Computed values

Within r²SCAN, SmFeCo3B [P6/mmm] (remark: 4f moments left out) is found to have a magnetic moment of 0.00 μB per atom.
Within r²SCAN, Ta2W3Mo2 [R-3m] is found to have a density of 16.08 g/cm³, an energy above competing phases of 12 meV/atom, a cohesive energy of 7.43 eV/atom and a states at Fermi level of 0.39 per eV per atom.
Within HSE06+D3, Bi2ZnFeTe5 [P-3m1] is found to have a volume of 29.0 Å³ per atom.
YIn3O3 [P4/nmm] was studied in r²SCAN, where its density equals 6.67 g/cm³, its energy above competing phases equals 256 meV/atom, its cohesive energy equals 4.62 eV/atom and its states at Fermi level equals 0.18 per eV per atom.
NaScTe2 [R-3m] was studied in diffusion Monte Carlo on cohesion (with LDA's fixed nodes), where its cohesive energy by diffusion Monte Carlo equals 3.82 eV per atom.
Hf2Ti2Pd [I4/mmm] (compare: mixture) was studied in LDA against the same mixture relaxed again, where its energy in LDA above the mixture of its competing phases equals 34 meV per atom.
CrV2O6 [P21] was studied in r2SCAN+U (remark: the magnetic order is undecided), where its magnetic moment equals 0.44 μB per atom.
Within r²SCAN, V3CS2 [P63/mmc] is found to have a bulk modulus of 134 GPa.
Within r2SCAN+U+rVV10, NiCoScF7 [Cc] is found to have a magnetic moment of 0.00 μB per atom.
Within HSE06, KAuO2 [Pmmm] is found to have a calculated least direct gap of 3.40 eV.
Within r²SCAN, AlTiTaN4 [Imma] is found to have a volume of 11.0 Å³ per atom.
K2Nb3VO11 [P1] was studied in r²SCAN, where its formation energy equals -2.72 eV per atom.
Within r2SCAN+U, MgZnFe4O8 [R3m] is found to have a bulk modulus of 183 GPa.
Ce2Co3P2N2 [Cmcm] was studied in r2SCAN+rVV10, where its formation energy equals -1.12 eV per atom.
Within r2SCAN+U, Mn2ScWO6 [P1] is found to have a magnetic moment of 0.00 μB per atom.
K2NiF4-type Ba2RuO4 [I4/mmm] was studied in PBEsol+DMFT at 600 K, where its magnetic ions' share of the states at the poorer edge of the gap by DMFT, taken as 0 if there is no gap or a wide band sets it equals 0.00 %.